Relaxed structures from a DFT study of an Al vacancy near the interface of pseudomorphic Al0.5Ga0.5N on GaN(0001)

They can include metastable forms and reference structures, such as a clean host or a free molecule. Learned potentials proposed many of the starting structures, and made any amorphous part.

A periodic cell (Al39Ga120N160, charge -2, net moment 1 μB), relaxed in HSE06:
319
Lattice="12.7344 0 0 0 11.0283 0 0 0 25.6158" pbc="T T T"
N 0.001 1.84 0.735
N 3.171 1.842 0.696
N 6.369 1.836 0.733
N 9.557 1.829 0.698
N 1.589 4.598 0.691
N 4.774 4.582 0.745
N 7.965 4.572 0.691
N 11.147 4.597 0.732
N 0 7.353 0.694
N 3.175 7.359 0.747
N 9.56 7.353 0.732
N 1.591 10.112 0.737
N 4.758 10.124 0.692
N 7.965 10.113 0.733
N 11.142 10.104 0.691
N 6.349 7.34 0.917
Ga 4.771 0.916 1.331
Ga 7.963 0.909 1.34
Ga 11.137 0.909 1.336
Ga 0.002 3.683 1.345
Ga 3.177 3.675 1.342
Ga 6.383 3.678 1.348
Ga 9.546 3.671 1.331
Ga 1.586 6.435 1.342
Ga 4.799 6.445 1.346
Ga 7.923 6.44 1.282
Ga 11.137 6.44 1.341
Ga 6.358 9.153 1.284
Ga 9.541 9.183 1.337
Ga 12.727 9.187 1.335
Ga 1.594 0.922 1.351
Ga 3.198 9.199 1.354
N 1.59 0.918 3.314
N 4.768 0.925 3.305
N 7.963 0.924 3.311
N 11.144 0.914 3.305
N 0.002 3.675 3.31
N 3.174 3.67 3.309
N 6.368 3.674 3.316
N 9.555 3.668 3.305
N 1.583 6.431 3.309
N 4.743 6.414 3.343
N 7.982 6.414 3.316
N 11.149 6.433 3.31
N 3.182 9.192 3.319
N 6.362 9.219 3.316
N 9.553 9.19 3.311
N 12.732 9.188 3.305
Ga 6.369 7.352 3.848
Ga 3.182 1.837 3.933
Ga 6.367 1.836 3.924
Ga 9.551 1.836 3.928
Ga 12.732 1.837 3.928
Ga 1.591 4.596 3.933
Ga 4.771 4.591 3.935
Ga 7.964 4.597 3.927
Ga 11.14 4.596 3.924
Ga 3.179 7.349 3.936
Ga 9.545 7.346 3.921
Ga 12.731 7.351 3.932
Ga 1.59 10.106 3.93
Ga 4.782 10.112 3.93
Ga 7.952 10.108 3.921
Ga 11.138 10.104 3.929
N 3.18 1.837 5.9
N 6.366 1.834 5.896
N 9.552 1.836 5.897
N 12.733 1.838 5.896
N 1.59 4.595 5.9
N 4.773 4.586 5.905
N 7.959 4.587 5.901
N 11.142 4.594 5.895
N -0.001 7.352 5.899
N 3.176 7.354 5.906
N 6.366 7.351 5.869
N 9.555 7.353 5.898
N 1.588 10.109 5.898
N 4.769 10.112 5.902
N 7.963 10.11 5.898
N 11.144 10.109 5.898
Ga 1.59 0.918 6.521
Ga 4.775 0.917 6.52
Ga 7.958 0.916 6.517
Ga 11.141 0.917 6.519
Ga 3.183 3.675 6.523
Ga 6.367 3.672 6.519
Ga 9.55 3.675 6.518
Ga 12.732 3.676 6.52
Ga 1.59 6.433 6.523
Ga 4.782 6.436 6.501
Ga 7.951 6.436 6.498
Ga 11.139 6.433 6.519
Ga 3.182 9.191 6.521
Ga 6.367 9.181 6.498
Ga 9.549 9.188 6.517
Ga 12.733 9.189 6.52
N 1.59 0.918 8.487
N 4.774 0.919 8.485
N 7.958 0.918 8.485
N 11.142 0.918 8.483
N 3.181 3.674 8.486
N 6.366 3.674 8.487
N 9.552 3.674 8.483
N 12.733 3.674 8.486
N 1.59 6.431 8.486
N 4.774 6.432 8.478
N 7.958 6.432 8.473
N 11.142 6.431 8.486
N -0.001 9.189 8.485
N 3.181 9.19 8.488
N 6.366 9.188 8.474
N 9.551 9.189 8.485
Ga 3.184 1.837 9.111
Ga 6.366 1.836 9.112
Ga 9.551 1.837 9.108
Ga 12.732 1.836 9.113
Ga 1.591 4.594 9.111
Ga 4.774 4.596 9.107
Ga 7.959 4.597 9.103
Ga 11.14 4.593 9.112
Ga 3.184 7.349 9.108
Ga 9.546 7.349 9.106
Ga -0.001 7.351 9.111
Ga 6.368 7.352 9.1
Ga 1.59 10.107 9.114
Ga 4.778 10.107 9.104
Ga 7.955 10.106 9.105
Ga 11.142 10.108 9.109
N 3.185 1.838 11.07
N 6.364 1.835 11.075
N 9.553 1.838 11.068
N 12.731 1.836 11.075
N 1.593 4.595 11.071
N 4.772 4.593 11.072
N 7.961 4.596 11.066
N 11.14 4.592 11.075
N 3.181 7.349 11.073
N 9.548 7.349 11.071
N 0.002 7.353 11.07
N 6.369 7.352 11.063
N 1.588 10.107 11.076
N 4.777 10.109 11.066
N 7.956 10.106 11.071
N 11.144 10.11 11.069
Ga 1.593 0.919 11.701
Ga 4.773 0.916 11.709
Ga 7.96 0.918 11.697
Ga 11.139 0.917 11.71
Ga 0.001 3.676 11.701
Ga 3.182 3.674 11.71
Ga 6.369 3.677 11.696
Ga 9.547 3.674 11.709
Ga 1.589 6.431 11.71
Ga 4.777 6.433 11.696
Ga 7.955 6.431 11.706
Ga 11.143 6.433 11.698
Ga 3.186 9.19 11.697
Ga 6.364 9.187 11.706
Ga 9.551 9.19 11.696
Ga 12.731 9.188 11.711
N 7.99 0.936 13.649
N 6.398 3.694 13.65
N 4.806 6.45 13.65
N 9.582 9.207 13.649
N 1.622 0.937 13.653
N 4.744 0.901 13.674
N 11.113 0.901 13.676
N 0.031 3.693 13.653
N 3.153 3.658 13.676
N 9.521 3.658 13.674
N 1.562 6.415 13.676
N 7.929 6.415 13.672
N 11.174 6.45 13.651
N 3.214 9.207 13.651
N 6.337 9.172 13.672
N 12.704 9.172 13.675
Ga 0.002 1.839 14.277
Al 3.183 1.836 14.261
Ga 6.37 1.838 14.271
Al 9.55 1.837 14.26
Al 1.59 4.593 14.261
Ga 4.778 4.596 14.274
Al 7.958 4.594 14.259
Ga 11.145 4.596 14.275
Ga 3.187 7.352 14.274
Al 6.366 7.351 14.258
Ga 9.553 7.353 14.273
Al 12.733 7.351 14.26
Ga 1.594 10.11 14.274
Al 4.775 10.108 14.259
Ga 7.962 10.11 14.272
Al 11.141 10.108 14.26
N 9.52 1.818 16.15
N 7.928 4.575 16.148
N 6.335 7.332 16.148
N 4.744 10.091 16.148
N 11.112 10.091 16.149
N 3.151 1.819 16.151
N 0.029 1.855 16.23
N 6.397 1.853 16.221
N 1.559 4.575 16.152
N 4.804 4.611 16.226
N 11.173 4.611 16.226
N 12.703 7.334 16.151
N 3.213 7.368 16.226
N 9.581 7.368 16.223
N 1.62 10.127 16.226
N 7.989 10.126 16.222
Al 1.598 0.922 16.802
Ga 4.768 0.913 16.805
Al 7.965 0.922 16.799
Ga 11.133 0.913 16.808
Al 0.005 3.68 16.804
Ga 3.174 3.67 16.805
Al 6.375 3.676 16.796
Ga 9.542 3.67 16.806
Ga 1.582 6.427 16.805
Al 4.785 6.437 16.801
Ga 7.95 6.427 16.805
Al 11.148 6.436 16.8
Al 3.189 9.195 16.795
Ga 6.359 9.184 16.805
Al 9.557 9.193 16.797
Ga 12.725 9.185 16.807
N 1.626 0.939 18.69
N 7.995 0.941 18.682
N 0.035 3.697 18.692
N 6.403 3.69 18.678
N 7.93 6.414 18.749
N 4.813 6.454 18.688
N 11.18 6.451 18.683
N 3.215 9.212 18.677
N 6.337 9.172 18.749
N 9.59 9.212 18.676
N 4.744 0.903 18.751
N 11.113 0.901 18.757
N 3.15 3.657 18.755
N 9.523 3.657 18.752
N 1.559 6.414 18.754
N 12.704 9.172 18.756
Ga 0.008 1.844 19.343
Al 3.18 1.833 19.34
Ga 6.379 1.839 19.345
Al 9.543 1.835 19.341
Al 1.587 4.593 19.34
Ga 4.79 4.593 19.329
Al 7.953 4.59 19.336
Ga 11.148 4.603 19.346
Al 12.727 7.348 19.338
Ga 3.191 7.362 19.328
Al 6.372 7.353 19.347
Ga 9.561 7.36 19.342
Ga 1.602 10.114 19.342
Al 4.771 10.105 19.335
Ga 7.972 10.114 19.342
Al 11.135 10.104 19.338
N 3.147 1.821 21.223
N 9.52 1.816 21.221
N 1.56 4.58 21.227
N 7.92 4.555 21.202
N 6.341 7.334 21.223
N 12.704 7.334 21.222
N 4.723 10.092 21.201
N 11.115 10.092 21.223
N 6.397 1.845 21.295
N 0.031 1.861 21.296
N 4.811 4.602 21.275
N 11.172 4.616 21.296
N 3.211 7.377 21.274
N 9.595 7.381 21.271
N 1.619 10.131 21.294
N 8.008 10.128 21.271
Al 4.797 6.442 21.812
Al 1.599 0.927 21.872
Ga 4.767 0.898 21.885
Al 7.969 0.908 21.884
Ga 11.128 0.912 21.874
Al 0.004 3.686 21.876
Ga 3.18 3.671 21.874
Al 6.383 3.674 21.871
Ga 9.529 3.672 21.886
Ga 1.586 6.436 21.875
Ga 7.954 6.422 21.928
Al 11.14 6.444 21.883
Al 3.197 9.2 21.868
Ga 6.359 9.187 21.928
Al 9.553 9.19 21.872
Ga 12.723 9.184 21.873
N 4.545 6.298 23.669
N 1.619 0.945 23.765
N 4.706 0.948 23.832
N 11.125 0.885 23.829
N 8.024 0.962 23.767
N 9.556 3.608 23.833
N 0.042 3.7 23.767
N 3.137 3.657 23.828
N 6.411 3.682 23.762
N 8.134 6.269 23.76
N 1.556 6.425 23.829
N 11.221 6.46 23.765
N 3.209 9.227 23.762
N 9.594 9.21 23.76
N 12.706 9.174 23.829
N 6.313 9.418 23.76
Ga 0.001 1.846 24.393
Al 3.165 1.848 24.408
Ga 6.383 1.821 24.383
Al 9.562 1.82 24.409
Ga 4.806 4.546 24.424
Al 1.59 4.606 24.403
Al 7.985 4.592 24.394
Ga 11.139 4.612 24.383
Ga 9.521 7.336 24.379
Ga 3.166 7.401 24.427
Al 12.732 7.354 24.407
Ga 1.596 10.12 24.395
Al 4.789 10.13 24.396
Ga 7.932 10.086 24.379
Al 11.131 10.094 24.402

A periodic cell (Al39Ga120N160, charge -3), relaxed in HSE06:
319
Lattice="12.7344 0 0 0 11.0283 0 0 0 25.6158" pbc="T T T"
N 0.001 1.84 0.739
N 3.169 1.836 0.702
N 6.369 1.835 0.736
N 9.56 1.832 0.702
N 1.587 4.597 0.693
N 4.773 4.58 0.74
N 7.966 4.572 0.694
N 11.147 4.598 0.736
N 3.174 7.357 0.742
N 9.566 7.356 0.737
N 12.732 7.355 0.701
N 1.59 10.11 0.742
N 4.759 10.123 0.695
N 7.972 10.12 0.737
N 11.144 10.106 0.696
N 6.365 7.35 1.012
Ga 1.595 0.918 1.347
Ga 4.77 0.914 1.326
Ga 7.963 0.916 1.338
Ga 11.139 0.91 1.334
Ga 0.004 3.684 1.339
Ga 3.182 3.677 1.326
Ga 6.373 3.683 1.334
Ga 9.545 3.674 1.328
Ga 1.593 6.437 1.327
Ga 4.797 6.442 1.313
Ga 7.937 6.437 1.284
Ga 11.141 6.441 1.341
Ga 3.199 9.187 1.34
Ga 6.362 9.168 1.284
Ga 9.543 9.185 1.338
Ga 12.729 9.186 1.333
N 1.589 0.917 3.317
N 4.768 0.927 3.307
N 7.966 0.928 3.314
N 11.145 0.914 3.309
N 0.002 3.675 3.312
N 3.173 3.669 3.307
N 6.37 3.675 3.315
N 9.558 3.667 3.307
N 1.582 6.431 3.307
N 4.738 6.41 3.339
N 7.997 6.408 3.326
N 11.152 6.433 3.315
N 3.183 9.193 3.318
N 6.365 9.235 3.326
N 9.555 9.191 3.317
N 12.732 9.189 3.309
Ga 6.37 7.353 3.8
Ga -0.001 1.838 3.924
Ga 3.182 1.839 3.926
Ga 6.367 1.839 3.918
Ga 9.553 1.838 3.926
Ga 1.593 4.598 3.924
Ga 4.771 4.593 3.922
Ga 7.965 4.595 3.925
Ga 11.141 4.596 3.921
Ga 3.182 7.347 3.925
Ga 9.55 7.346 3.923
Ga 0.001 7.351 3.927
Ga 1.593 10.105 3.924
Ga 4.78 10.114 3.926
Ga 7.954 10.112 3.922
Ga 11.14 10.105 3.928
N -0.001 1.839 5.897
N 3.181 1.838 5.9
N 6.367 1.834 5.896
N 9.554 1.837 5.899
N 1.591 4.595 5.899
N 4.774 4.585 5.902
N 7.96 4.586 5.904
N 11.143 4.594 5.897
N 0 7.352 5.901
N 3.176 7.355 5.904
N 6.368 7.352 5.856
N 9.557 7.354 5.903
N 1.589 10.11 5.899
N 4.769 10.113 5.905
N 7.966 10.112 5.902
N 11.145 10.11 5.9
Ga 1.591 0.918 6.516
Ga 4.775 0.918 6.515
Ga 7.958 0.917 6.514
Ga 11.143 0.918 6.516
Ga -0.001 3.677 6.515
Ga 3.184 3.676 6.516
Ga 6.367 3.672 6.514
Ga 9.551 3.676 6.516
Ga 1.593 6.433 6.517
Ga 4.786 6.438 6.486
Ga 7.949 6.438 6.487
Ga 11.141 6.433 6.516
Ga 0 9.189 6.517
Ga 3.183 9.19 6.516
Ga 6.367 9.178 6.487
Ga 9.55 9.189 6.515
N 1.59 0.918 8.486
N 4.775 0.92 8.483
N 7.959 0.919 8.486
N 11.143 0.918 8.483
N -0.001 3.674 8.485
N 3.181 3.675 8.484
N 6.367 3.674 8.485
N 9.553 3.675 8.483
N 1.59 6.431 8.484
N 4.775 6.433 8.472
N 7.958 6.433 8.469
N 11.143 6.431 8.486
N 0 9.189 8.484
N 3.181 9.19 8.487
N 6.367 9.188 8.469
N 9.552 9.19 8.486
Ga 3.185 1.838 9.107
Ga 6.366 1.837 9.109
Ga 9.551 1.838 9.107
Ga 12.733 1.836 9.11
Ga 1.592 4.595 9.107
Ga 4.774 4.597 9.101
Ga 7.959 4.598 9.098
Ga 11.141 4.593 9.11
Ga 3.186 7.349 9.102
Ga 9.546 7.349 9.102
Ga 0.001 7.352 9.107
Ga 6.368 7.352 9.093
Ga 1.591 10.107 9.11
Ga 4.779 10.107 9.098
Ga 7.954 10.106 9.101
Ga 11.143 10.108 9.107
N 3.185 1.838 11.067
N 6.364 1.835 11.072
N 9.553 1.838 11.067
N 12.731 1.836 11.073
N 1.593 4.595 11.068
N 4.772 4.593 11.068
N 7.961 4.596 11.062
N 11.14 4.592 11.073
N 3.181 7.349 11.069
N 9.548 7.349 11.068
N 0.002 7.353 11.068
N 6.369 7.352 11.059
N 1.588 10.107 11.074
N 4.778 10.109 11.062
N 7.956 10.106 11.068
N 11.145 10.11 11.068
Ga 1.593 0.919 11.699
Ga 4.773 0.915 11.706
Ga 7.96 0.918 11.695
Ga 11.14 0.917 11.71
Ga 0.001 3.676 11.699
Ga 3.182 3.674 11.707
Ga 6.369 3.677 11.694
Ga 9.547 3.674 11.707
Ga 1.59 6.431 11.708
Ga 4.778 6.434 11.693
Ga 7.955 6.431 11.704
Ga 11.143 6.434 11.697
Ga 3.186 9.19 11.694
Ga 6.364 9.187 11.703
Ga 9.551 9.19 11.694
Ga 12.732 9.188 11.71
N 1.622 0.937 13.65
N 7.99 0.936 13.646
N 6.398 3.693 13.645
N 11.173 6.45 13.648
N 4.806 6.45 13.644
N 3.214 9.207 13.646
N 9.582 9.207 13.646
N 4.744 0.9 13.67
N 11.113 0.901 13.674
N 0.03 3.693 13.65
N 3.153 3.658 13.672
N 9.521 3.658 13.672
N 1.561 6.414 13.672
N 7.929 6.415 13.668
N 6.337 9.172 13.668
N 12.704 9.172 13.673
Ga 0.003 1.839 14.279
Al 3.182 1.836 14.261
Ga 6.37 1.838 14.272
Al 9.549 1.836 14.261
Al 1.59 4.593 14.261
Ga 4.778 4.596 14.274
Al 7.958 4.594 14.259
Ga 11.145 4.596 14.277
Ga 3.187 7.352 14.274
Al 6.366 7.351 14.257
Ga 9.553 7.353 14.274
Al 12.733 7.35 14.261
Ga 1.594 10.11 14.275
Al 4.775 10.107 14.258
Ga 7.961 10.11 14.274
Al 11.141 10.108 14.261
N 3.15 1.818 16.148
N 9.519 1.818 16.148
N 1.558 4.575 16.148
N 7.928 4.575 16.145
N 6.335 7.332 16.142
N 12.702 7.333 16.148
N 4.744 10.09 16.144
N 11.112 10.091 16.148
N 0.029 1.855 16.228
N 6.396 1.852 16.218
N 4.804 4.61 16.22
N 11.172 4.611 16.224
N 3.212 7.368 16.22
N 9.58 7.368 16.221
N 1.619 10.127 16.223
N 7.988 10.125 16.22
Al 1.598 0.922 16.806
Ga 4.767 0.913 16.809
Al 7.964 0.921 16.803
Ga 11.132 0.913 16.812
Al 0.006 3.681 16.808
Ga 3.174 3.67 16.81
Al 6.374 3.676 16.799
Ga 9.541 3.67 16.811
Ga 1.582 6.427 16.81
Al 4.784 6.436 16.802
Ga 7.948 6.427 16.811
Al 11.148 6.436 16.804
Al 3.19 9.194 16.798
Ga 6.358 9.182 16.81
Al 9.557 9.193 16.8
Ga 12.725 9.184 16.811
N 1.625 0.939 18.689
N 7.994 0.94 18.682
N 0.035 3.697 18.692
N 6.404 3.689 18.674
N 7.927 6.413 18.748
N 4.811 6.452 18.679
N 11.179 6.451 18.683
N 3.215 9.213 18.673
N 6.336 9.171 18.747
N 9.589 9.211 18.675
N 4.744 0.902 18.751
N 11.112 0.901 18.758
N 3.148 3.656 18.751
N 9.522 3.656 18.752
N 1.558 6.413 18.75
N 12.704 9.171 18.756
Al 3.18 1.835 19.349
Al 9.541 1.834 19.347
Al 1.589 4.594 19.35
Ga 4.79 4.597 19.343
Al 7.949 4.59 19.344
Al 12.728 7.346 19.347
Ga 3.195 7.36 19.342
Ga 1.605 10.112 19.349
Al 4.769 10.103 19.343
Al 11.134 10.103 19.344
Ga 0.009 1.845 19.351
Ga 6.377 1.841 19.353
Ga 11.148 4.603 19.354
Al 6.362 7.348 19.361
Ga 9.557 7.359 19.351
Ga 7.969 10.111 19.351
N 3.145 1.819 21.225
N 9.519 1.817 21.224
N 1.56 4.58 21.23
N 7.918 4.554 21.205
N 6.331 7.329 21.224
N 12.701 7.332 21.224
N 4.723 10.09 21.204
N 11.115 10.093 21.224
N 6.397 1.841 21.297
N 0.03 1.861 21.299
N 4.813 4.591 21.267
N 11.171 4.616 21.299
N 3.203 7.384 21.266
N 9.592 7.382 21.274
N 1.617 10.131 21.295
N 8.008 10.127 21.274
Al 1.601 0.925 21.88
Ga 4.764 0.894 21.892
Al 7.965 0.906 21.891
Ga 11.127 0.913 21.879
Al 0.007 3.689 21.883
Ga 3.188 3.678 21.897
Al 6.375 3.676 21.88
Ga 9.524 3.676 21.893
Ga 1.597 6.438 21.897
Al 4.781 6.432 21.912
Ga 7.933 6.428 21.942
Al 11.138 6.447 21.89
Al 3.197 9.192 21.877
Ga 6.354 9.168 21.941
Al 9.552 9.19 21.876
Ga 12.724 9.18 21.878
N 4.586 6.318 23.684
N 1.612 0.93 23.771
N 4.703 0.942 23.837
N 11.123 0.887 23.833
N 8.025 0.972 23.771
N 3.116 3.626 23.837
N 9.554 3.611 23.838
N 0.034 3.696 23.772
N 6.405 3.681 23.766
N 8.155 6.268 23.766
N 1.523 6.423 23.839
N 11.216 6.463 23.77
N 3.209 9.219 23.765
N 9.597 9.215 23.764
N 12.701 9.174 23.833
N 6.326 9.442 23.765
Ga 0.004 1.844 24.392
Al 3.16 1.843 24.409
Ga 6.373 1.831 24.381
Al 9.562 1.825 24.41
Al 1.594 4.608 24.395
Ga 4.786 4.628 24.384
Al 7.972 4.595 24.392
Ga 11.137 4.616 24.382
Ga 3.228 7.34 24.386
Ga 9.527 7.338 24.38
Al 12.732 7.351 24.408
Ga 1.603 10.102 24.394
Al 4.787 10.119 24.393
Ga 7.938 10.1 24.38
Al 11.133 10.095 24.404
